tetragonal CuSiP2 (#115); DFT (LDA); electronic density of states near the Fermi level (within about 0.2 eV): 0.323 states/eV per atom; Fermi-surface average of vF: 5.163 10⁵ m/s; VRH shear modulus G: 42.27 GPa; Young's modulus (Voigt–Reuss–Hill average): 112.4 GPa; elastic stiffness c11: 149.9 GPa; elastic stiffness c12: 76.31 GPa
tetragonal ZrIr2Li (#123), keeping the ZrIr2Zn lattice; DFT-r2SCAN; electronic density of states near the Fermi level (within about 0.2 eV): 0.565 states/eV per atom; ħω_p (directional average): 5.276 eV; free-carrier plasma energy in the ab plane: 5.943 eV; unscreened plasma frequency along c: 3.588 eV; ⟨ρλ⟩ (orientational average): 10.76 10⁻¹⁶ Ω m²; product of resistivity and electron mean free path in the ab plane: 8.628 10⁻¹⁶ Ω m²
Co3CuAl4 (P4/mmm); DFT (LDA); electronic density of states near the Fermi level (within about 0.2 eV): 0.389 states/eV per atom
tetragonal SrCaLi (#129); DFT-r2SCAN (remark: doubtful); electronic density of states near the Fermi level (within about 0.2 eV): 0.974 states/eV per atom
trigonal Pt3Pd2 (#164); DFT-r2SCAN; electronic density of states near the Fermi level (within about 0.2 eV): 1.714 states/eV per atom
CdBi4Sb4Se (R3m); DFT-PBEsol (remark: doubtful: it relaxed to a cell whose proportions differ from the given one's by over 8%); electronic density of states near the Fermi level (within about 0.2 eV): 0.229 states/eV per atom
tetragonal W3B2 (#127); DFT-r2SCAN; electronic density of states near the Fermi level (within about 0.2 eV): 0.382 states/eV per atom
V6AlGa (Pm-3), on the lattice of V6AlSn; DFT-HSE06; electronic density of states near the Fermi level (within about 0.2 eV): 0.639 states/eV per atom; degree of spin polarisation around EF: -66.28 %; maximum site-projected spin moment: 0.565 μ_B
Ru3PtNi2 (P3m1); PBEsol+SOC; electronic density of states near the Fermi level (within about 0.2 eV): 1.296 states/eV per atom; maximum site-projected spin moment: 0.569 μ_B; max. abs. orbital moment on a single atom: 0.057 μ_B
LaSi2Al2 (I4/mmm); DFT-r2SCAN; electronic density of states near the Fermi level (within about 0.2 eV): 0.473 states/eV per atom; ħω_p (directional average): 5.460 eV; free-carrier plasma energy in the ab plane: 4.819 eV; unscreened plasma frequency along c: 6.557 eV; ⟨ρλ⟩ (orientational average): 11.98 10⁻¹⁶ Ω m²; product of resistivity and electron mean free path in the ab plane: 15.17 10⁻¹⁶ Ω m²
rhombohedral Sc4PdNi2Cu (#166); DFT-r2SCAN; electronic density of states near the Fermi level (within about 0.2 eV): 0.618 states/eV per atom
tetragonal Nb5Fe (#123), under biaxial strain of -0.8% in the (001) plane; DFT-r2SCAN; electronic density of states near the Fermi level (within about 0.2 eV): 0.984 states/eV per atom; degree of spin polarisation around EF: 9.86 %; maximum site-projected spin moment: 2.043 μ_B; E_strain: 1.750 meV atom⁻¹; mean biaxial stress (tension positive): -2.015 GPa
L1₁-ordered PtCu; DFT-r2SCAN; electronic density of states near the Fermi level (within about 0.2 eV): 0.393 states/eV per atom; Fermi-surface average of vF: 7.969 10⁵ m/s
φ-AgIn2 (#140); DFT-r2SCAN; electronic density of states near the Fermi level (within about 0.2 eV): 0.380 states/eV per atom
trigonal LaIrCoO6 (#149); DFT (LDA); electronic density of states near the Fermi level (within about 0.2 eV): 0.697 states/eV per atom; degree of spin polarisation around EF: 3.00 %; maximum site-projected spin moment: 0.841 μ_B
trigonal InSnSe3 (#162); DFT (LDA); electronic density of states near the Fermi level (within about 0.2 eV): 0.057 states/eV per atom